Simulation summary

When a rutile cell of 8 TiO2 formula units in which silicon replaces 1 of the titanium atoms ((101) film clamped to the lattice of SnO2, space group P1, the ideal rutile cell's axes) is calculated with PBEsol (remark: the same calculation in r2SCAN+rVV10 missed its lab check; the cell is polar, so this may be a frozen ferroelectric's response; r2SCAN+rVV10 missed a lab check of how strain shifts anatase's soft mode; undoped rutile TiO2 comes out much too soft), the frequency of the soft mode polarized along a is 70 cm^-1, the polar soft-mode frequency ωSM along b is 70 cm^-1, the c-axis soft-mode frequency is 124 cm^-1, the a-axis soft-mode contribution normalized to the a-axis ionic dielectric constant is 0.22, the fractional soft-mode contribution to ε_ion along b is 0.46 and the Δε_soft/ε_ion along c is 0.14.

When anatase TiO2:Al,Sb (1 Al and 1 Sb at Ti sites, 8-formula-unit cell) (lowest arrangement found, stress-free, space group P-42m, the ideal anatase cell's axes a ≤ b) is calculated with PBEsol (remark: the same calculation in r2SCAN+rVV10 missed its lab check), the frequency of the soft mode polarized along a is 235 cm^-1, the polar soft-mode frequency ωSM along b is 235 cm^-1, the c-axis soft-mode frequency is 364 cm^-1, the a-axis soft-mode contribution normalized to the a-axis ionic dielectric constant is 0.12, the fractional soft-mode contribution to ε_ion along b is 0.12 and the Δε_soft/ε_ion along c is 0.47.

We ran LDA on perovskite BaTiO3 with 2 Ti replaced by Zr in a supercell of 8 formula units (one quasi-random cell, stress-free, space group Cm, pseudocubic axes a ≤ b ≤ c) (remark: the same calculation in r2SCAN+rVV10 missed its lab check; the cell is polar, so this may be a frozen ferroelectric's response) and found that its frequency of the soft mode polarized along a is 145 cm^-1, its polar soft-mode frequency ωSM along b is 145 cm^-1, its c-axis soft-mode frequency is 162 cm^-1, its a-axis soft-mode contribution normalized to the a-axis ionic dielectric constant is 0.16, its fractional soft-mode contribution to ε_ion along b is 0.16 and its Δε_soft/ε_ion along c is 0.18.

When a (100) superlattice of rutile TiO2 and SiO2 (2 and 1 cation planes in turn, stress-free, space group Pnnm, the ideal rutile cell's axes) is calculated with r2SCAN+rVV10 (remark: this method missed its lab check; undoped rutile TiO2 comes out much too soft), the frequency of the soft mode polarized along a is 163 cm^-1, the polar soft-mode frequency ωSM along b is 189 cm^-1, the c-axis soft-mode frequency is 166 cm^-1, the a-axis soft-mode contribution normalized to the a-axis ionic dielectric constant is 0.20, the fractional soft-mode contribution to ε_ion along b is 0.14 and the Δε_soft/ε_ion along c is 0.71.

When anatase TiO2:Zn,W (1 Zn and 1 W at Ti sites, 8-formula-unit cell) (lowest arrangement found, stress-free, space group P-42m, the ideal anatase cell's axes a ≤ b) is calculated with PBEsol (remark: the same calculation in r2SCAN+rVV10 missed its lab check), the frequency of the soft mode polarized along a is 107 cm^-1, the polar soft-mode frequency ωSM along b is 107 cm^-1, the c-axis soft-mode frequency is 314 cm^-1, the a-axis soft-mode contribution normalized to the a-axis ionic dielectric constant is 0.13, the fractional soft-mode contribution to ε_ion along b is 0.13 and the Δε_soft/ε_ion along c is 0.49.

We ran PBEsol on perovskite CaTiO3 with 2 Ti replaced by Hf in a supercell of 8 formula units (one quasi-random cell, stress-free, space group P21, pseudocubic axes a ≤ b ≤ c) (remark: the same calculation in r2SCAN+rVV10 missed its lab check) and found that its frequency of the soft mode polarized along a is 43 cm^-1, its polar soft-mode frequency ωSM along b is 107 cm^-1, its c-axis soft-mode frequency is 41 cm^-1, its a-axis soft-mode contribution normalized to the a-axis ionic dielectric constant is 0.94, its fractional soft-mode contribution to ε_ion along b is 0.32 and its Δε_soft/ε_ion along c is 0.20.

When perovskite CaTiO3 with 1 Ca replaced by Mg in a supercell of 8 formula units (stress-free, space group Pm, pseudocubic axes a ≤ b ≤ c) is calculated with PBEsol (remark: the same calculation in r2SCAN+rVV10 missed its lab check; the cell is polar, so this may be a frozen ferroelectric's response), the frequency of the soft mode polarized along a is 93 cm^-1, the polar soft-mode frequency ωSM along b is 71 cm^-1, the c-axis soft-mode frequency is 139 cm^-1, the a-axis soft-mode contribution normalized to the a-axis ionic dielectric constant is 0.20, the fractional soft-mode contribution to ε_ion along b is 0.52 and the Δε_soft/ε_ion along c is 0.18.

We ran r2SCAN+rVV10 on a (001) SrTiO3/SrSnO3 perovskite SL (1 and 1 cation planes in turn, stress-free, space group P1, pseudocubic axes a ≤ b) (remark: this method missed its lab check; functionals disagree on how polar it is; the cell is polar, so this may be a frozen ferroelectric's response; its symmetry isn't settled; omits the quantum motion that keeps real SrTiO3 non-polar) and found that its frequency of the soft mode polarized along a is 94 cm^-1, its polar soft-mode frequency ωSM along b is 26 cm^-1, its c-axis soft-mode frequency is 158 cm^-1, its a-axis soft-mode contribution normalized to the a-axis ionic dielectric constant is 0.13, its fractional soft-mode contribution to ε_ion along b is 0.11 and its Δε_soft/ε_ion along c is 0.12.

We ran LDA on rutile TiO2 codoped with 1 Al_Ti and 1 Ta_Ti per 8 f.u. (lowest arrangement found, (101) film clamped to the lattice of RuO2, space group P1, the ideal rutile cell's axes) (remark: the same calculation in r2SCAN+rVV10 missed its lab check; for one orientation of the dopants; r2SCAN+rVV10 missed a lab check of how strain shifts anatase's soft mode; undoped rutile TiO2 comes out much too soft) and found that its frequency of the soft mode polarized along a is 109 cm^-1, its polar soft-mode frequency ωSM along b is 121 cm^-1, its c-axis soft-mode frequency is 227 cm^-1, its a-axis soft-mode contribution normalized to the a-axis ionic dielectric constant is 0.18, its fractional soft-mode contribution to ε_ion along b is 0.36 and its Δε_soft/ε_ion along c is 0.38.

We ran LDA on LaAlO3 with the perovskite structure ((001) film at +1% biaxial strain, space group Imma, pseudocubic axes a ≤ b) (remark: the same calculation in r2SCAN+rVV10 missed its lab check; r2SCAN+rVV10 missed a lab check of how strain shifts anatase's soft mode) and found that its frequency of the soft mode polarized along a is 165 cm^-1, its polar soft-mode frequency ωSM along b is 165 cm^-1, its c-axis soft-mode frequency is 180 cm^-1, its a-axis soft-mode contribution normalized to the a-axis ionic dielectric constant is 0.45, its fractional soft-mode contribution to ε_ion along b is 0.45 and its Δε_soft/ε_ion along c is 0.78.

When Ba2TiO4 in the Ruddlesden-Popper structure (stress-free, space group Cmcm, the ideal Ruddlesden-Popper cell's axes a ≤ b) is calculated with PBEsol (remark: the same calculation in r2SCAN+rVV10 missed its lab check; functionals give different space groups), the frequency of the soft mode polarized along a is 97 cm^-1, the polar soft-mode frequency ωSM along b is 97 cm^-1, the c-axis soft-mode frequency is 183 cm^-1, the a-axis soft-mode contribution normalized to the a-axis ionic dielectric constant is 0.62, the fractional soft-mode contribution to ε_ion along b is 0.62 and the Δε_soft/ε_ion along c is 0.51.

We ran r2SCAN+rVV10 on rutile TiO2 with 1 Pb for Ti and 1 O vacancy in 12 formula units (lowest arrangement found, stress-free, space group Pm, the ideal rutile cell's axes a ≤ b) (remark: this method missed its lab check; the rutile cell is partly reconstructed; the rutile cell can't hold a distortion that may lower it; the cell is polar, so this may be a frozen ferroelectric's response; undoped rutile TiO2 comes out much too soft) and found that its frequency of the soft mode polarized along a is 163 cm^-1, its polar soft-mode frequency ωSM along b is 163 cm^-1, its c-axis soft-mode frequency is 71 cm^-1, its a-axis soft-mode contribution normalized to the a-axis ionic dielectric constant is 0.28, its fractional soft-mode contribution to ε_ion along b is 0.28 and its Δε_soft/ε_ion along c is 0.35.